DFT results

- rhombohedral Ta3VC3Si in R3m, no. 160: SG4 DOS near E_F (about ±0.2 eV) 0.535 states/eV per atom
- La4Ir3Ge in Pmm2, at 1.5 GPa: PBEsol DOS near E_F (about ±0.2 eV) 0.570 states/eV per atom
- orthorhombic Nb2Ti in Cmcm, no. 63: r²SCAN DOS near E_F (about ±0.2 eV) 1.398 states/eV per atom
- rhombohedral Al2Nb5C2N in R-3m, no. 166: OFR2 DOS near E_F (about ±0.2 eV) 0.286 states/eV per atom
- tetragonal AlAg6Ni in P4/mmm, no. 123: MN12-SX DOS near E_F (about ±0.2 eV) 0.301 states/eV per atom
- orthorhombic IrTi5 in Cmmm, no. 65: PBEsol DOS near E_F (about ±0.2 eV) 1.654 states/eV per atom, isotropic shear modulus μ (Hill approximation) 50.97 GPa, VRH-averaged elastic modulus E 137.6 GPa, energy difference ΔE with respect to the C2/m phase 3.25 meV atom⁻¹, Hill-averaged Poisson ratio 0.350, aggregate compressional wave velocity V_P 5.352 km s⁻¹
- tetragonal Pd8Te in I4/mmm, no. 139, uniaxial strain ∥ [110]: +0.75%: BEEF-vdW DOS near E_F (about ±0.2 eV) 1.045 states/eV per atom
- Mo2IrO6 in P-3m1: PBEsol+U (remark: not the ground state) DOS near E_F (about ±0.2 eV) 0.150 states/eV per atom, spin polarisation in the vicinity of the Fermi level -7.32 %, largest local spin magnetic moment μ_spin 1.883 μ_B
- monoclinic Zn2Pd in C2/m, no. 12: r²SCAN DOS near E_F (about ±0.2 eV) 0.317 states/eV per atom
- CrWN2 in Pmm2: AM05 DOS near E_F (about ±0.2 eV) 0.632 states/eV per atom, avg. Fermi velocity v_F 3.314 10⁵ m/s
- ScCu4Cd in F-43m: PBEsol DOS near E_F (about ±0.2 eV) 0.512 states/eV per atom, isotropic shear modulus μ (Hill approximation) 62.58 GPa, VRH-averaged elastic modulus E 161.7 GPa, elastic stiffness c11 196.6 GPa, elastic stiffness c12 95.98 GPa, elastic stiffness c44 72.41 GPa
- monoclinic GeSbTe3 in P21/m, no. 11, [010]–[100] shear strain: +1.5%: rev-vdW-DF2 (remark: doubtful) DOS near E_F (about ±0.2 eV) 0.592 states/eV per atom